Compound	Symmetry	System	Functional	Remark	Result
GaN	-	substitutional Zn on the Ga site neighboring substitutional Zn on the Ga site, charge -1, spin 1/2, about Cs symmetry, nucleus: Ga with 4 N at 1.92 to 1.96 Å, 3.69 Å from the atom with the most spin, mean of 2 alike	r²SCAN on HSE06 geometries	the isotropic part lacks core polarization; in a test radical the isotropic part was over 25% off the all-electron value	isotropic hf interaction constant a of ⁶⁹Ga -23.4 MHz; b(⁶⁹Ga) (axial hf term, A∥ = a + 2b) 0.49 MHz
regular C-C bond with an additional S near the polar 4H-SiC/SiO2 interface (model 4)	-	distance from interface 1 1.1 Å, within 4H-SiC, (0001) Si-face in contact with SiO2	hybrid DFT (HSE06)	one site in one model; the defect moves or rebonds away from this site	net spin magnetic moment in charge state +2 0.00 μ_B; shortest bond distance from the S atom, to a neighbouring C, charge state +2 1.728 Å; IAO charge of the S atom, charge state +2 0.27 e
oxidation of the Si–Ge bond in SiH(OH)2-GeH3 (a cluster model of SiGe) by aqueous H2O2 in the presence of NH3	-	3 additional explicit water molecules, 1 M preassociated etchant, stepwise oxidation	ωB97M-V/SMD//B3LYP-D4	this method missed its lab check; ωB97M-V's barriers for Ge and SiGe are far above those from measured etch rates	Gibbs free energy barrier at 25 °C (largest rise from the reactants or any preceding minimum) 51.9 kJ mol⁻¹; log10 of the Eyring rate constant per bond (s⁻¹) at 25 °C and 1 M preassociated etchant 3.7
hydroxylated monoclinic HfO2(-111) surface (terminal OH 2.3 nm⁻², bridging OH 2.3 nm⁻²) after OH-to-Cl substitution of 3.1 nm⁻²	-	recoil ejection of Hf from the surface, kick along the outward normal to the Hf atom, which has 5 Hf-O and 2 Hf-Cl bonds to the surface and lies 1.83 Å below the highest atom, 1.31 nm² cell at 0 K, one trajectory after a recoil of 20.13 eV, the departing fragment being the kicked atoms with any ligands that hung on them, less any that have broken away	r²SCAN molecular dynamics	-	normal kinetic energy of the departing fragment at 167.8 fs 0.40 eV; normal kinetic energy of the departing fragment at 215.8 fs 1.82 eV; normal kinetic energy of the departing fragment at 253.3 fs 1.59 eV; normal kinetic energy of the departing fragment at 292.3 fs 1.35 eV
N2H4 adsorbed on bare hexagonal La2O3(0001)	-	coverage 0.83 per nm², intact	r²SCAN+rVV10	-	deformation energy of the surface 0.04 eV; adsorbate strain energy (distortion/interaction analysis) 0.01 eV; adsorbate-surface interaction energy relative to the deformed fragments -0.91 eV; nonlocal correlation contribution to the adsorption energy (dispersion) -0.17 eV; zero-point vibrational energy difference upon adsorption 0.06 eV; highest adsorbate harmonic frequency 3535 cm-1
Cl diffusion along the coincidence interface between Rh (111) and the Al-terminated (0001) face of α-Al2O3	-	periodic interface cell with 3:1 surface cells, 30° between the lattices, Al2O3 strain -2.2% × -2.2%	RPBE	the same calculation in r2SCAN missed its lab check; an idealized interface; the cell's two interfaces act on each other across the thin layer	activation energy for diffusion along [-101] (including any defect formation energy) 2.01 eV; activation energy for diffusion along [1-21] (including any defect formation energy) 2.01 eV; activation energy in the easiest direction minus the bulk value -0.59 eV; activation energy in the easiest direction minus the bulk value, plus the segregation energy -2.65 eV
a single Al adatom on Ta(110) under 1.5% of biaxial compression	-	-	RPBE	not checked against measurements	lowest hopping diffusion barrier 0.313 eV
amorphous In-Ga-O with In:Ga = 2:1	-	O atom (bonded to 3 In and 1 Ga; 2.67 Å from the defect) at an O vacancy (charge 0; the missing O was bonded to 4 In; nearest metals In at 1.8 Å, In at 1.9 Å, In at 2.4 Å, In at 2.5 Å and Ga at 3.5 Å)	HSE06 on r²SCAN geometries	such values missed their lab check; a learned potential made the glass	C_Q(¹⁷O) 2.19 MHz
cubic InP	F-43m	recoiling In atom, 4-fold coordinated by P, 144 atoms in the cell, 0 K, knock-on direction ≈3° from [111] and 3° from an outward bond vector, P atom 2.5 Å ahead and 0.1 Å off that line, one run with recoil energy 11.9 eV	r²SCAN molecular dynamics	-	number of surviving In vacancies 1; number of surviving P vacancies 0.00; final N_int + N_off-site + N_antisite 3; number of atoms that replaced another atom of the same element 0.00; final PKA distance d_final from its starting site 4.2 Å
a regular Ge-Ge bond with added H near the interface of GeO2 on Ge(001) (model 2)	-	0.0 Å into the Ge from interface 1	hybrid DFT (HSE06)	one site in one model; a metastable level; this method missed its lab check	0/-1 CTL with respect to the VBM of Ge 0.13 eV
the reaction CH3C(CH)OH* → CH3C(CH)O* + H* on Al/Ru-terminated RuAl(110)	-	-	harmonic transition-state theory on optB88-vdW//rev-vdW-DF2	the same calculation in rev-vdW-DF2 missed its lab check on barriers	log10 kf(200 °C) in s⁻¹ 8.2; log10 kf(300 °C) in s⁻¹ 9.0; log10 kf(400 °C) in s⁻¹ 9.6; log10(k_rev/s⁻¹) at 300 °C, per site at unit coverages 0.3
amorphous Ga-Zn-O with Ga:Zn = 2:1	-	O atom (bonded to 3 Ga; 3.89 Å from the defect) at an O vacancy holding one H (charge +1; as H on metal; the missing O was bonded to 2 Ga and 1 Zn; nearest metals Ga at 1.7 Å, Zn at 1.8 Å, Ga at 3.0 Å, Zn at 3.3 Å and Ga at 3.5 Å)	DFT (r2SCAN)	such values missed their lab check; a learned potential made the glass	C_Q(¹⁷O) 5.10 MHz; quadrupolar asymmetry parameter ηQ 0.64